DFT results

1. ZrPdPtSiGe (C222), 1 + 1 superlattice: r2SCAN Ge–neighbour distance averaged over the 5 closest atoms 2.443 Å